DFT results

formula; symmetry; system; functional; remark; result
MnNi2Al4; R-3m; Zn substituting for Ni, 1 in 8; MACE-MPA-0 (machine-learned potential); -; energy of substitution 1.4 eV
monoclinic Cs4HCl2Br; #10; neutral V_{Cs} center (next to 1 Br, 3 Cl and 2 H), 32-atom cell, chemical potentials of the pure elements; DFT (PBEsol); -; formation energy E_f 3.1 eV
K2MgC2O6; R-3m; Na substituting for Mg, 1 in 4; WC; doubtful: it includes the strain energy of another functional's geometry; energy of substitution 3.2 eV
InSiO3; P-31m; (11-20) surface, 4.8 Å film; SevenNet-l3i5 (machine-learned potential); -; surface energy γ 0.8 J m⁻²
monoclinic SnNaF2Br (001) surface; #11; 7.7 Å thick film; DFT (PBEsol); -; E_vac − E_CBM 2.2 eV
monoclinic Zr5ScN6; #12; C_{N} center (site 1 of 2), 1 out of 18; DFT (PBEsol); -; mean density of states in a window of roughly ±0.4 eV centred on E_F 0.289 states/eV per atom
inverse Heusler CoFe2Ge; -; -; MACE-MPA-0 (machine-learned potential); -; "polycrystalline longitudinal sound velocity 6.045 km s⁻¹; S-wave velocity of the polycrystalline material 3.043 km s⁻¹; Debye temperature from elastic wave velocities 445.8 K"
orthorhombic Al3Pt4Sr2Si; #21; -; N12; -; mean density of states in a window of roughly ±0.4 eV centred on E_F 0.507 states/eV per atom